Q: What does TM give for a substitutional W impurity at the La site in orthorhombic La2Cu2O5 in Pbam (substituted fraction x = 1/8) (remark: doubtful: it includes the strain energy of another functional's geometry)?
A: The energy of substitution is 4.6 eV.